{"compound": "LuInO3", "space_group": "Pnma", "method": "HSE06 hybrid DFT", "computed smallest valence-to-conduction band gap at the same k-point [eV]": 4.096}